DFT results

Within r2SCAN, tetragonal Co4HfZrSi4 [P4/mmm] (uniaxial [110] strain of +3.6%, laterally clamped) is found to have a mean distance to the nearest neighbour of 2.367 Å, a shortest distance from Hf to its first shell of neighbours of 2.872 Å and a longest distance from Hf to its first shell of neighbours of 3.031 Å.
orthorhombic Al3GaN2As2 [Fmm2] (applied [001]–[010] shear of +1.5%) was studied in PBE, where its mean distance to the nearest neighbour equals 2.106 Å, its shortest distance from Ga to its first shell of neighbours equals 2.162 Å and its longest distance from Ga to its first shell of neighbours equals 2.394 Å.
Within PBEsol, orthorhombic Ba2TiRuO6 [Pmm2] (applied [010]–[100] shear of +1.5%) is found to have a mean distance to the nearest neighbour of 2.138 Å, a shortest distance from Ti to its first shell of neighbours of 1.959 Å and a longest distance from Ti to its first shell of neighbours of 2.008 Å.
monoclinic Pb2MoO5 [C2/m] (uniaxial [010] strain of +2%, laterally clamped) was studied in r2SCAN, where its mean distance to the nearest neighbour equals 1.979 Å, its shortest distance from O to its first shell of neighbours equals 1.768 Å and its longest distance from O to its first shell of neighbours equals 2.323 Å.
Within PBEsol, orthorhombic In3GaN3As [Amm2] (applied [001]–[100] shear of +3%) is found to have a mean distance to the nearest neighbour of 2.120 Å, a shortest distance from In to its first shell of neighbours of 2.183 Å and a longest distance from In to its first shell of neighbours of 2.293 Å.
An isolated sheet of In2TaNbP4I4 was studied in PBE, where its mean distance to the nearest neighbour equals 2.628 Å, its height between the outermost atoms equals 3.255 Å, its lattice constant a equals 7.779 Å, its lattice constant b equals 14.06 Å and its mean distance from the I site to its first shell of neighbours equals 3.052 Å.
tetragonal WO3 [P4/nmm] (uniaxial [001] strain of +2.25%, laterally clamped) was studied in PBEsol, where its mean distance to the nearest neighbour equals 1.834 Å, its shortest distance from O to its first shell of neighbours equals 1.764 Å and its longest distance from O to its first shell of neighbours equals 1.905 Å.
K2NiF4-type Ca2SiO4 (+2% equibiaxial strain in (110), other strain components zero) was studied in PBEsol, where its mean distance to the nearest neighbour equals 1.971 Å, its shortest distance from Ca to its first shell of neighbours equals 2.367 Å and its longest distance from Ca to its first shell of neighbours equals 2.576 Å.
An isolated sheet of WReS4 (biaxial in-plane strain ε = +0.5%) was studied in PBEsol, where its mean distance to the nearest neighbour equals 2.382 Å, its height between the outermost atoms equals 3.276 Å, its shortest distance from W to its first shell of neighbours equals 2.395 Å and its longest distance from W to its first shell of neighbours equals 2.442 Å.
Within PBE, Ba2AlNbO6 [P4/mmm] (on the lattice of Pb2AlNbO6) is found to have a mean distance to the nearest neighbour of 2.121 Å and a mean distance from the Ba site to its 12 nearest neighbours of 2.814 Å.
Within PBEsol, orthorhombic CrNbS4 [Cmmm] (uniaxial [001] strain of +2%, laterally clamped) is found to have a mean distance to the nearest neighbour of 2.345 Å, a shortest distance from Cr to its first shell of neighbours of 2.307 Å and a longest distance from Cr to its first shell of neighbours of 2.367 Å.
Within PBEsol, orthorhombic CsSrCl3 [Cmcm] (+1.5% equibiaxial strain in (100), other strain components zero) is found to have a mean distance to the nearest neighbour of 2.993 Å, a shortest distance from Cl to its first shell of neighbours of 2.870 Å and a longest distance from Cl to its first shell of neighbours of 2.898 Å.